{"compound": "SiOCH, modeled as methylated amorphous SiO₂ with 2.8 Si-CH₃ and 1.4 OH per nm²", "system": "H2 adsorbed on a full inhibitor layer of CF3COOH (bound by CF3COOH + OH* → C2O2F3* + H2O; 0.7 per nm²), supercell area of 1.45 nm²", "method": "transition-state theory on optB88-vdW//r²SCAN+rVV10", "remark": "r2SCAN+rVV10 missed its lab check on layers' densities and losses; one patch of a glass that a learned potential made; the slab may have a lower form", "Arrhenius E_des for intact molecular desorption at 250 °C [eV]": 0.05, "log10(k_des/s⁻¹) for molecular desorption at 150 °C": 11.4, "log10(k_des/s⁻¹) for molecular desorption at 250 °C": 11.5, "log10(k_des/s⁻¹) for molecular desorption at 350 °C": 11.6, "log10(k_des/s⁻¹) for molecular desorption at 450 °C": 11.6}
{"compound": "β-Si₃N₄(0001) with NH₂ and NH coverages of 6.0 and 6.0 nm⁻²", "system": "band of the bend of NH bonded to two Si (the lower in wavenumber of 2 such; 2 modes per cell) at the reacting site before the step N-H* + MoF6 → N-MoF5* + HF, simulation cell of 1.5 nm²", "method": "r²SCAN+rVV10", "relative weight of the specified vibration in the band [%]": 76}
{"compound": "wurtzite GaN", "space_group": "P63mc", "system": "interstitial Ni, charge +1, spin 1/2, about Cs symmetry, nucleus: Ni with 3 N at 1.92 to 1.98 Å and 6 Ga at 2.31 to 2.46 Å, part of the defect and with the most spin", "method": "PBEsol on HSE06 geometries", "remark": "transition-metal guests' couplings missed their lab check; much of the isotropic part may be the PAW potential's error; the orbital term is left out, and may be large", "isotropic component of the nickel-61 hyperfine tensor [MHz]": 49.8}
{"compound": "D513 Cu2Al3(11-20) with one adsorbed O atom per cell", "system": "142 Å² surface supercell", "method": "r2SCAN", "remark": "not checked against measurements; a wider cell would probably scatter more", "k∥-conserving fraction of electron reflection": 0.85, "interband reflection probability of electrons": 0.13}